Calculations on Nb2TiC2 (space group Immm, no. 71) with PET-MAD-S 1.6 (machine-learned potential) yield a volume of 13 Å³ per atom.

With PET-MAD-S 1.6+D3(BJ) (machine-learned potential), we obtain for MgCdZn2S4 (space group P-42m) a volume of 21 Å³ per atom.

With PET-OMAD-S (machine-learned potential), we obtain for PbS2 (space group I4/mcm) a volume of 23 Å³ per atom.

With AM05, we obtain for CsLi2I3 (space group P-4m2, no. 115) (under an applied pressure of 4 GPa) a volume of 31 Å³ per atom.